Simulation summary

BaZnSi (space group P63/mmc), +2.4% biaxial strain in the (10-10) plane | DFT (PBEsol) | density of states within about 0.2 eV of the Fermi energy 0.378 states/eV per atom | strain energy per atom 8.758 meV per atom | mean in-plane stress (negative in compression) 2.222 GPa
Y5LiIn4 (space group P4/mmm), at 4 GPa | rMS-RPBEl | density of states within about 0.2 eV of the Fermi energy 0.644 states/eV per atom